crystal	space group	case	functional	calculated energy band gap [eV]
hexagonal NiHfP	#194	(11$\bar{2}$0) face, 3.7 Å thick	r2SCAN	0.00
trigonal IrCuK$_2$H$_6$	#164	(11$\bar{2}$0) face, 8.4 Å thick	HSEsol	2.52
orthorhombic Hg$_4$CdSSe$_4$	#44	-	HSE12s	0.31
orthorhombic CuAg$_3$La$_2$	#25	-	HSE06	0.00